Computed values

When Sr<sub>4</sub>LaCo<sub>5</sub>O<sub>15</sub> [C2] is calculated with r²SCAN+U, the nearest neighbours (Co–O) is 1.77 Å, the nearest neighbours (La–O) is 2.60 Å and the nearest neighbours (Sr–O) is 2.65 Å.

We ran r²SCAN+rVV10 on NbC2H6SeCl5 [Cmc21] and found that its nearest neighbours (C–H) is 1.09 Å, its nearest neighbours (C–Se) is 1.95 Å and its nearest neighbours (Nb–Cl) is 2.31 Å.

When Mg<sub>2</sub>Zn<sub>2</sub>Ga [Immm] is calculated with r2SCAN, the nearest neighbours (Zn–Zn) is 2.41 Å, the nearest neighbours (Zn–Ga) is 2.49 Å and the nearest neighbours (Mg–Zn) is 2.87 Å.

When Ba<sub>2</sub>AuZn<sub>3</sub>Ga<sub>4</sub> [P-4m2] is calculated with r2SCAN, the nearest neighbours (Au–Ga) is 2.63 Å, the nearest neighbours (Zn–Ga) is 2.63 Å and the nearest neighbours (Ba–Zn) is 3.48 Å.

We ran r2SCAN on V<sub>2</sub>MoMn [P4/mmm] and found that its nearest neighbours (V–Mn) is 2.62 Å and its nearest neighbours (V–Mo) is 2.63 Å.

When BaSrAg<sub>3</sub> [Cmcm] is calculated with r2SCAN, the nearest neighbours (Ag–Ag) is 2.79 Å, the nearest neighbours (Sr–Ag) is 3.27 Å and the nearest neighbours (Ba–Ag) is 3.54 Å.

When La<sub>3</sub>Cu<sub>2</sub>Au<sub>4</sub> [C2/m] is calculated with r2SCAN, the nearest neighbours (Cu–Au) is 2.56 Å and the nearest neighbours (La–Au) is 3.20 Å.

When ordered Ba<sub>0.75</sub>Ca<sub>0.25</sub>Ag [P4/mmm] is calculated with r2SCAN, the nearest neighbours (Ag–Ag) is 3.00 Å, the nearest neighbours (Ca–Ag) is 3.19 Å and the nearest neighbours (Ba–Ag) is 3.50 Å.

We ran r²SCAN+rVV10 on BaBi2 [Cmcm] and found that its nearest neighbours (Bi–Bi) is 3.10 Å and its nearest neighbours (Ba–Bi) is 3.56 Å.

We ran r2SCAN on La<sub>2</sub>RuZn<sub>6</sub> [C2/m] and found that its nearest neighbours (Ru–Zn) is 2.54 Å and its nearest neighbours (La–Zn) is 3.08 Å.

We ran r2SCAN on TiGa<sub>2</sub> [I4<sub>1</sub>/amd] and found that its nearest neighbours (Ga–Ga) is 2.63 Å and its nearest neighbours (Ti–Ga) is 2.68 Å.

When CsCuPuCl6 [C2] is calculated with r²SCAN+U+rVV10, the nearest neighbours (Cu–Cl) is 2.27 Å, the nearest neighbours (Pu–Cl) is 2.55 Å and the nearest neighbours (Cs–Cl) is 3.50 Å.

We ran r2SCAN on KBaGaF<sub>6</sub> [P312] and found that its nearest neighbours (Ga–F) is 1.91 Å, its nearest neighbours (K–F) is 2.54 Å and its nearest neighbours (Ba–F) is 2.63 Å.

We ran r2SCAN on Ti2WSi2 [P4/mbm] and found that its nearest neighbours (Si–Si) is 2.37 Å, its nearest neighbours (Ti–Si) is 2.52 Å and its nearest neighbours (W–Si) is 2.56 Å.

We ran r2SCAN on La<sub>7</sub>Ni<sub>16</sub> [I-42m] and found that its nearest neighbours (Ni–Ni) is 2.43 Å and its nearest neighbours (La–Ni) is 2.79 Å.

We ran r2SCAN on Zr<sub>2</sub>PtSi<sub>2</sub> [C2/m] and found that its nearest neighbours (Si–Si) is 2.38 Å, its nearest neighbours (Pt–Si) is 2.41 Å and its nearest neighbours (Zr–Si) is 2.74 Å.